First-principles data

According to HSE, the Bi2Au3Mg8(010) surface (space group Cmmm) (7.3 Å film) has an average DOS within approximately ±0.2 eV of the Fermi level of 0.399 states/eV per atom.
At the r2SCAN+rVV10 level, SnCoTi4 (space group P4/mcc) shows an E_f of -0.2 eV per atom.
According to r²SCAN, Rh3IrRu2Zr2 (space group Fmmm) has an E_f of -0.6 eV per atom.
According to HSE, a neutral P vacancy (V_P) (site 3 of 6) in AlIn6P6Sb (space group R3m) (42-atom cell) (remark: doubtful) has a net spin magnetisation per cell of 0.500 Bohr magnetons and a maximum spin magnetic moment on a single atom of 0.076 Bohr magnetons.
At the r2SCAN+rVV10 level, Re on the Bi site (Re_Bi) in GeBi2Te4 (space group R-3m) (1 in 8) shows a net spin magnetisation per cell of 2 Bohr magnetons and a maximum spin magnetic moment on a single atom of 1.347 Bohr magnetons.
At the r²SCAN level, a neutral vanadium vacancy (Vac_V) in Co2VMg (space group P4/mmm) (32-atom cell) (remark: doubtful) shows an average DOS within approximately ±0.4 eV of the Fermi level of 0.680 states/eV per atom, a spin polarization near the Fermi level of -1.52 %, a net spin magnetisation per cell of 7.58 Bohr magnetons and a maximum spin magnetic moment on a single atom of 0.995 Bohr magnetons.
At the HSE level, YCrO4F (space group C2/m) shows a unit-cell parameter a of 9.212 Å, a cell length b of 7.148 Å and a c-axis lattice parameter of 6.629 Å.
At the GGA-PBEsol level, Zr on the Ta site (Zr_Ta) in PtCo5MoTa (space group Amm2) (16.7% Zr) shows an average DOS within approximately ±0.4 eV of the Fermi level of 0.893 states/eV per atom, a spin polarization near the Fermi level of -7.78 %, a net spin magnetisation per cell of 10.55 Bohr magnetons and a maximum spin magnetic moment on a single atom of 0.526 Bohr magnetons.
At the HSE level, RhPdZnAl (space group P4mm) shows an average DOS within approximately ±0.2 eV of the Fermi level of 0.216 states/eV per atom and an average electron speed at the Fermi level of 8.320 10⁵ m/s.
At the HSE level, Mo substituting for Sc (15-fold site) in Sc5Si3 (space group P63/mcm) (1 in 20) shows an average DOS within approximately ±0.4 eV of the Fermi level of 0.433 states/eV per atom.
At the HSE level, the NbTiC(11-20) surface (space group R3m) (6.2 Å film) shows a theoretical bandgap energy of 0.0 eV.
At the HSE level, Pd3In2S2 (space group R-3m) shows an average DOS within approximately ±0.4 eV of the Fermi level of 0.320 states/eV per atom.